{"formula": "aqueous half-reaction [RuF(OH)(H2O)4]²⁺ + H⁺ + e⁻ ⇌ [RuF(H2O)5]²⁺", "xc": "LC-ωPBE-D3(BJ)/SMD//B3LYP-D4 with no outer waters", "remark": "the same calculation in ωB97M-V/SMD missed its lab check; the method's mean absolute error on like measurements is 0.44 V", "standard reduction potential vs SHE [V]": 1.51}
{"formula": "aqueous half-reaction [MoO(H2O)5]²⁺ + e⁻ ⇌ [Mo(OH)2(H2O)4]⁺", "xc": "ωB97M-V/C-PCM//B3LYP-D4 with no outer waters and a literature proton hydration energy", "remark": "the same calculation in ωB97M-V/SMD missed its lab check", "standard reduction potential vs SHE [V]": 0.11}
{"formula": "aqueous half-reaction [CuBr(H2O)4]⁺ + e⁻ ⇌ [CuBr(H2O)3] + H2O", "xc": "ωB97M-V/SMD//B3LYP-D4 with 12 explicit outer waters", "remark": "the method's mean absolute error on like measurements is 0.19 V", "standard reduction potential vs SHE [V]": 0.41}
{"formula": "electrode reaction [Co(C3H2O4)(H2O)4]⁺ + e⁻ = [Co(C3H2O4)(H2O)4] in aqueous solution", "case": "ligand, in any protonation state: malonate", "xc": "LC-ωPBE-D3(BJ)/SMD//B3LYP-D4 with no outer waters and a literature proton hydration energy", "remark": "the same calculation in ωB97M-V/SMD missed its lab check; the method's mean absolute error on like measurements is 0.44 V", "standard reduction potential vs SHE [V]": 1.68}
{"formula": "aqueous half-reaction [Au(H2O)4]³⁺ + 2 e⁻ ⇌ [Au(H2O)2]⁺ + 2 H2O", "xc": "r2SCAN-D4/SMD//B3LYP-D4 with 12 explicit outer waters", "remark": "the method's mean absolute error on like measurements is 0.30 V", "standard reduction potential vs SHE [V]": 1.20}
{"formula": "the aqueous half-reaction [MoO(OH)2(H2O)3]⁺ + e⁻ ⇌ [Mo(OH)4(H2O)2]", "xc": "r2SCAN-D4/SMD//B3LYP-D4 with no outer waters and a literature proton hydration energy", "remark": "the same calculation in ωB97M-V/SMD missed its lab check; the method's mean absolute error on like measurements is 0.26 V", "standard reduction potential vs SHE [V]": -0.62}
{"formula": "aqueous half-reaction [Cu(NH2OH)(H2O)5]²⁺ + e⁻ ⇌ [Cu(NH2OH)(H2O)3]⁺ + 2 H2O", "case": "ligand, in any protonation state: hydroxylamine", "xc": "r2SCAN-D4/SMD//B3LYP-D4 with no outer waters and a literature proton hydration energy", "remark": "the same calculation in ωB97M-V/SMD missed its lab check; the method's mean absolute error on like measurements is 0.26 V", "standard reduction potential vs SHE [V]": 0.33}
{"formula": "cathodic reaction of [TeO(OH)5]⁻ with 2 H⁺ and 2 e⁻ to give [TeO2(OH)]⁻ and 3 H2O in aqueous media", "xc": "DLPNO-CCSD(T)/CBS//B3LYP-D4 plus ωB97M-V/SMD solvation with no outer waters", "remark": "the same calculation in ωB97M-V/SMD missed its lab check; the method's mean absolute error on like measurements is 0.29 V", "standard reduction potential vs SHE [V]": 1.12}
{"formula": "aqueous half-reaction [RuO4]⁻ + H2O + e⁻ ⇌ [RuO3(OH)2]²⁻", "xc": "LC-ωPBE-D3(BJ)/SMD//B3LYP-D4 with no outer waters and a literature proton hydration energy", "remark": "the same calculation in ωB97M-V/SMD missed its lab check; the method's mean absolute error on like measurements is 0.44 V", "standard reduction potential vs SHE [V]": 0.51}
{"formula": "aqueous half-reaction [MnCl4(H2O)2]⁻ + e⁻ ⇌ [MnCl4]²⁻ + 2 H2O", "xc": "PBE0-D3(BJ)/SMD//B3LYP-D4 with 12 explicit outer waters", "remark": "the method's mean absolute error on like measurements is 0.19 V", "standard reduction potential vs SHE [V]": 1.44}
{"formula": "the aqueous half-reaction [FeF3(H2O)3] + e⁻ ⇌ [FeF3(H2O)3]⁻", "xc": "r2SCAN-D4/SMD//B3LYP-D4 with 12 explicit outer waters", "remark": "the method's mean absolute error on like measurements is 0.30 V", "standard reduction potential vs SHE [V]": -0.12}
{"formula": "the aqueous half-reaction [AsO(OH)3] + 2 H⁺ + 2 e⁻ ⇌ [As(OH)3] + H2O", "xc": "PBE0-D3(BJ)/SMD//B3LYP-D4 with 12 explicit outer waters", "remark": "the method's mean absolute error on like measurements is 0.19 V; a structure keeps a stray imaginary mode", "standard reduction potential vs SHE [V]": 0.42}
{"formula": "cathodic reaction of [Au(OH)4]⁻ with 2 H⁺ and 2 e⁻ to give [Au(OH)2]⁻ and 2 H2O in aqueous media", "xc": "ωB97M-V/C-PCM//B3LYP-D4 with no outer waters", "remark": "the same calculation in ωB97M-V/SMD missed its lab check", "standard reduction potential vs SHE [V]": 1.20}
{"formula": "aqueous half-reaction [AsO2(OH)2]⁻ + 2 H⁺ + 2 e⁻ ⇌ [AsO(OH)2]⁻ + H2O", "xc": "r2SCAN-D4/SMD//B3LYP-D4 with 12 explicit outer waters", "remark": "the method's mean absolute error on like measurements is 0.30 V", "standard reduction potential vs SHE [V]": 0.21}
{"formula": "aqueous half-reaction [CeF4(H2O)4] + e⁻ ⇌ [CeF4(H2O)4]⁻", "xc": "r2SCAN-D4/SMD//B3LYP-D4 with 12 explicit outer waters", "remark": "the method's mean absolute error on like measurements is 0.30 V; Ce's f orbital was held fixed, which can move it by several kJ/mol", "standard reduction potential vs SHE [V]": 0.07}
{"formula": "electrode reaction [NiF2(H2O)4]⁺ + e⁻ = [NiF2(H2O)4] in aqueous solution", "xc": "r2SCAN-D4/SMD//B3LYP-D4 with 12 explicit outer waters", "remark": "the method's mean absolute error on like measurements is 0.30 V", "standard reduction potential vs SHE [V]": 1.88}